Simulation summary

Compound; Symmetry; Method; Result
ScIrO4; P2_1/c, no. 14; r2SCAN meta-GGA; "shear modulus 74 GPa; elastic modulus 196 GPa"
(110)-oriented α-MnMoO4 surface; C2/m, no. 12; r2SCAN+U; ionization potential 5.93 eV
SrTa2Nb2O6; P4/mmm, no. 123; r2SCAN meta-GGA; V/N 12.7 Å3/atom
Na6Ca3U2O12; C2, no. 5; r2SCAN+rVV10; E_form -2.80 eV/atom
chalcopyrite BeSnAs2; -; HSE06 hybrid DFT; net magnetic moment μ 0.00 μB per atom
Cu15CdGa4; P4/mmm, no. 123; GGA-PBEsol; "shear modulus 44 GPa; elastic modulus 121 GPa"
Ca5Sn2As6; Pbam, no. 55; the study of doping limits (r2SCAN+rVV10, against HSE06's band edges); "n-type doping limit below the conduction band minimum -0.34 eV; p-type Fermi level limit above Ev -0.50 eV; min(n-type doping limit below CBM, p-type doping limit above VBM) -0.50 eV"
Li2SrSiO4; P3_121, no. 152; HSE06 hybrid DFT; calculated smallest valence-to-conduction band separation at the same k-point 6.68 eV